{"compound": "cyclo-CCCH₂CCCHCHCH_ads at the Al/Ir-terminated IrAl(110) surface", "method": "optB88-vdW//rev-vdW-DF2", "remark": "the same calculation in rev-vdW-DF2 missed its lab check", "formation energy (against CH4(g) and H2(g)) [eV]": 9.85}
{"compound": "chlorine incorporated in place of oxygen in an amorphous In-Zn-O network (In-to-Zn ratio of 1 to 2)", "system": "at an O site with original bond lengths of 1.87 and 1.89 Å (Zn–O) and 2.13 Å (In–O), E_F at the CBM, relative to ½Cl₂ and ½O₂", "method": "HSE06 (relaxed in HSE06)", "remark": "a learned potential made the glass; not checked against measurements; one site in one model", "formation energy (charge +1) [eV]": 0.70}
{"compound": "O_i defect in amorphous In-Ga oxide, cation ratio In:Ga = 1:2", "system": "E_F = E_CBM, μ_O = ½E(O₂), peroxide site, bond lengths at q = 0: O(1)–Ga 1.95 Å, O(1)–In 2.18 Å, O(2)–In 2.14 and 2.15 Å", "method": "r²SCAN", "remark": "a learned potential made the glass; not checked against measurements, and a related check on crystals missed; a single hole may be bound too weakly; one site in one model; includes a lasting rearrangement of the glass", "formation energy (charge -1) [eV]": 0.14}
{"compound": "interstitial H near the interface of SiO2 on Si(110)", "system": "5.2 Å into the amorphous SiO2 from interface 2, bonded to 1 O at charge +1, bonded to 1 Si at charge -1, Fermi level at the VBM of Si, against H2 molecules", "method": "HISS", "remark": "one site in one model; a lower state of another sort isn't counted; not checked against measurements", "formation energy (charge 0) [eV]": 2.36}
{"compound": "CH₂ bound to the silicon-terminated (101̄1) face of hexagonal-phase MoSi₂", "method": "r2SCAN+rVV10//rev-vdW-DF2", "remark": "the same calculation in rev-vdW-DF2 missed its lab check", "formation energy (against CH4(g) and H2(g)) [eV]": 0.34}
{"compound": "V_O containing one H in amorphous In_2Ga_1Zn_3O_x", "system": "site-averaged, E_F at the CBM, relative to ½O₂ and ½H₂", "method": "HSE06 (relaxed in HSE06)", "remark": "a learned potential made the glass; not checked against measurements; some of its traps are shallow in r2SCAN, and may ionise in a larger cell", "formation energy (charge -1) [eV]": 4.45}
{"compound": "nitrogen incorporated in place of oxygen in an amorphous In-Zn-O network (In-to-Zn ratio of 5 to 1)", "system": "site-averaged, E_F at the CBM, relative to ½N₂ and ½O₂", "method": "r²SCAN", "remark": "a learned potential made the glass; not checked against measurements, and a related check on crystals missed; a single hole may be bound too weakly", "formation energy (charge 0) [eV]": 4.61}
{"compound": "N on O's site in amorphous In-Ga-Zn oxide (In:Ga:Zn = 2:1:1)", "system": "at an O site originally bonded to Ga at 1.79 Å, Zn at 1.93 Å, In at 2.08 Å, Fermi level at the conduction band minimum, against ½N2 and ½O2", "method": "HISS", "remark": "a learned potential made the glass; not checked against measurements, and a related check on crystals missed; a single hole may be bound too weakly; one site in one model", "formation energy (charge 0) [eV]": 4.71}
{"compound": "adsorbed CH₃C(C)N on Al/Ni-terminated NiAl(110)", "method": "RPBE//rev-vdW-DF2", "remark": "the same calculation in rev-vdW-DF2 missed its lab check", "formation energy (against CH4(g), NH3(g) and H2(g)) [eV]": 5.30}
{"compound": "CH₃C adsorbed on the Cu (111) facet", "method": "rev-vdW-DF2", "remark": "this method missed its lab check", "formation energy (against CH4(g) and H2(g)) [eV]": 2.84}
{"compound": "nitrogen incorporated in place of oxygen in an amorphous InGaZnO₄ network quenched at 3 kelvin per picosecond", "system": "host O site (original neighbors: Ga 1.82 Å, Zn 1.91 Å, In 2.07 Å), Fermi level: CBM, references: 1/2 N₂, 1/2 O₂", "method": "r²SCAN", "remark": "a learned potential made the glass; not checked against measurements, and a related check on crystals missed; a single hole may be bound too weakly; one site in one model", "formation energy (charge 0) [eV]": 4.27}
{"compound": "O vacancy near the interface of the (001) face of monoclinic ZrO₂ on amorphous SiO₂", "system": "5.9 Å into the monoclinic ZrO2 from interface 1, at a site bonded to 3 Zr, Fermi level at the VBM of monoclinic ZrO2, against O2 molecules", "method": "r²SCAN", "remark": "one site in one model; not checked against measurements", "formation energy (charge +2) [eV]": 0.39, "formation energy (charge +1) [eV]": 3.21, "formation energy (charge 0) [eV]": 6.57, "formation energy (charge -1) [eV]": 10.79, "formation energy (charge -2) [eV]": 15.19}
{"compound": "CH₃C(CH₂)(O)C(CH₂)CH₂ adsorbed on the Ru (101̄1) facet", "method": "r2SCAN+rVV10//rev-vdW-DF2", "remark": "the same calculation in rev-vdW-DF2 missed its lab check", "formation energy (against CH4(g), H2O(g) and H2(g)) [eV]": 4.02}
{"compound": "CNC(CH₂)NC adsorbed on the Ni (111) facet", "method": "r2SCAN+rVV10//rev-vdW-DF2", "remark": "the same calculation in rev-vdW-DF2 missed its lab check", "formation energy (against CH4(g), NH3(g) and H2(g)) [eV]": 7.12}
{"compound": "BO* on Si-terminated C54-TiSi₂(111)", "method": "optB88-vdW//rev-vdW-DF2", "remark": "the same calculation in rev-vdW-DF2 missed its lab check", "formation energy (against BH3(g), H2O(g) and H2(g)) [eV]": -1.49}
{"compound": "a-InGaZnO (In:Ga:Zn = 5:1:3) with one O atom replaced by N", "system": "at an O site with original bond lengths of 1.91 and 1.99 Å (Zn–O) and 2.25 Å (In–O), E_F at the CBM, relative to ½N₂ and ½O₂", "method": "HISS", "remark": "a learned potential made the glass; not checked against measurements, and a related check on crystals missed; a single hole may be bound too weakly; one site in one model", "formation energy (charge 0) [eV]": 4.79}
{"compound": "CH₂CHC surface species on NiSi(010) with Ni and Si in the outermost layer (axis lengths b < a < c)", "method": "RPBE//rev-vdW-DF2", "remark": "the same calculation in rev-vdW-DF2 missed its lab check", "formation energy (against CH4(g) and H2(g)) [eV]": 3.46}
{"compound": "SiI₂CH₃(ads) on TaSi₂(101̄2) with Si termination", "method": "optB88-vdW//rev-vdW-DF2", "remark": "the same calculation in rev-vdW-DF2 missed its lab check", "formation energy (against CH4(g), SiH4(g), HI(g) and H2(g)) [eV]": -2.48}
{"compound": "a-InGaZnO (In:Ga:Zn = 3:2:1) with one O atom replaced by Cl", "system": "on a fourfold O site with Ga (1.88, 1.89 Å) and In (2.25, 2.29 Å) neighbors in the pristine host, Fermi energy at the conduction band edge, with respect to ½Cl₂ and ½O₂", "method": "HSE06 (relaxed in HSE06)", "remark": "a learned potential made the glass; not checked against measurements; one site in one model", "formation energy (charge +1) [eV]": 2.92, "formation energy (charge -1) [eV]": 3.35}
{"compound": "Mo((CH3)3CN)2N adsorbed on Mo/N-terminated β-Mo2N(001)", "method": "RPBE//rev-vdW-DF2", "remark": "the same calculation in rev-vdW-DF2 missed its lab check; the program warned about an electronic state", "formation energy (against Mo(s), CH4(g), NH3(g) and H2(g)) [eV]": 7.57}
{"compound": "SiCl adsorbed on Rh(111) already carrying 15.9 Si adatoms per square nanometre", "system": "surface cell area 1.01 nm²", "method": "optB88-vdW//rev-vdW-DF2", "remark": "the same calculation in rev-vdW-DF2 missed its lab check on clean surfaces", "formation energy (against SiH4(g), HCl(g) and H2(g)) [eV]": -1.14, "change in adsorption energy from the clean surface (positive if weaker) [eV]": 1.65}
{"compound": "oxygen vacancy near the a-SiO₂/a-InGaZnO₄ interface", "system": "2.2 Å from interface 1 in a-InGaZnO₄, coordinated by 1 Ga, 1 In and 1 Zn, E_F at the a-InGaZnO₄ VBM, chemical potential referenced to O₂ molecules", "method": "r²SCAN", "remark": "one site in one model; a lower structure may be missing; not checked against measurements", "formation energy (charge +2) [eV]": 0.69}
{"compound": "N on O's site in amorphous Ga2O3", "system": "at an O site originally bonded to Ga at 1.90 Å, Ga at 1.90 Å, Ga at 1.98 Å, Fermi level at the conduction band minimum, against ½N2 and ½O2", "method": "HISS", "remark": "a learned potential made the glass; not checked against measurements, and a related check on crystals missed; a single hole may be bound too weakly; one site in one model", "formation energy (charge 0) [eV]": 4.66}
{"compound": "F_i defect in amorphous In-Ga-Zn oxide, cation ratio In:Ga:Zn = 1:3:6", "system": "site of a twofold-coordinated fluoride anion at charge -1, F–Zn distances of 1.98 and 1.98 Å, Fermi energy at the conduction band edge, with respect to ½F₂", "method": "HSE06 (relaxed in HSE06)", "remark": "a learned potential made the glass; not checked against measurements; one site in one model", "formation energy (charge -1) [eV]": -3.27}